First-principles data

## AgIn in #123
revPBE results
density of electronic states g(E) within roughly 0.4 eV on either side of the Fermi level: 0.346 states/eV per atom

## GeBi$_{2}$Sb$_{2}$Te$_{7}$ in #156, neutral Sb on the Bi site (site 1 of 2), supercell size: 36 atoms, reference: pure elements
DFT-LDA results
defect formation energy: 0.19 eV

## IrO2 in P42/mnm, neutral Ir vacancy, 24-atom cell, Ir-rich
DFT (r2SCAN) results
defect formation energy: 3.93 eV

## cubic SrF2 in Fm-3m, (110) surface, 4.1 Å film
DFT (PBEsol) results
ionisation energy: 7.09 eV
experiment: SrF2 (Fm-3m): ionisation energy = 10.96 eV (printed as work function, Fermi energy plus half the gap)

## AlGa$_{2}$InP$_{4}$ in #8, (0 1 0) surface, 9.8 Å slab
DFT (r2SCAN) results
E$_{vac}$ − E$_{CBM}$: 3.77 eV

## GaNO$_{4}$ in #82, (1 0 0) surface, 9.1 Å slab
HSE06@PBE results
E$_{vac}$ − E$_{CBM}$: 3.98 eV

## ZrN in #71
PW91 results
density of electronic states g(E) within roughly 0.4 eV on either side of the Fermi level: 0.338 states/eV per atom

## HfSnPtSe6 in P3m1, Bi substituting for Sn, 1 in 4
PBE+D3(BJ) results
remark: doubtful
net μ$_{spin}$ per cell: 0.454 Bohr magnetons
maximum spin magnetic moment on a single atom: 0.027 Bohr magnetons

## PtNiSi in P3m1
DFT (PBE) results
formation energy: -0.53 eV atom⁻¹

## Ba$_{2}$Na$_{8}$KCs in #156
DFT (PBEsol) results
D$_{calc}$: 1.889 g/cm^3
average nearest-neighbor distance: 3.828 angstrom
cell length a: 7.308 angstrom
c-axis length: 11.98 angstrom
avg. distance from K to its 16 NNs: 4.323 angstrom
avg. distance from Cs to its 16 NNs: 4.365 angstrom

## MgCuO₃(0001) slab in #148, 9.1 Å film
DFT (PBE) results
magnetization M: 0.20 μB/atom

## La3AlO6 in Cmc21
DFT (r2SCAN) results
electron effective mass m*: 1.27 m₀

## TiHf$_{2}$ZrO$_{8}$ in #6
DFT (PBE) results
mixing energy relative to ZrTi$_{3}$O$_{8}$ and ZrHf$_{3}$O$_{8}$ in the Pm structure: 5.256 meV/atom

## ZnMg$_{2}$O$_{3}$ in #71, (0 0 1) surface, 9.1 Å slab
DFT (PBE) results
calculated band gap: 1.35 eV

## β-MoB, neutral B monovacancy, supercell size: 28 atoms
DFT-LDA results
density of electronic states g(E) within roughly 0.4 eV on either side of the Fermi level: 0.425 states/eV per atom

## SiSe$_{2}$ in #15, Cl substitutional on Se, sublattice concentration 1/24
PET-OMat-S (machine-learned potential) results
remark: doubtful: it includes the strain energy of another functional's geometry
energy of substitution: 0.23 eV